First-principles data

Y2Cu2O5 [C2/m, No. 12] was studied in r²SCAN and HSE06, where its high-frequency dielectric constant equals 4.68, its ionic part of the relative permittivity equals 11.2, its refractive index n equals 2.16, its optical anisotropy Δn equals 0.431, its reflectance in the transparent region below the gap equals 0.135 and its electronic polarisability equals 14.4 Å³ per formula unit.
La3OsO7 [Cmcm, No. 63] was studied in HSE, where its high-frequency dielectric constant equals 4.88, its refractive index n equals 2.21, its optical anisotropy Δn equals 0.105, its reflectance in the transparent region below the gap equals 0.142 and its electronic polarisability equals 21.6 Å³ per formula unit.
Within HSE, scheelite-type sodium perrhenate is found to have a high-frequency dielectric constant of 2.86, a refractive index n of 1.69, an optical anisotropy Δn of 0.064, a reflectance in the transparent region below the gap of 0.066 and an electronic polarisability of 7.56 Å³ per formula unit.
Within HSE, (NH4)2VOF4 [Pna2_1, No. 33] is found to have a high-frequency dielectric constant of 2.37, a refractive index n of 1.54, an optical anisotropy Δn of 0.030, a reflectance in the transparent region below the gap of 0.045 and an electronic polarisability of 9.45 Å³ per formula unit.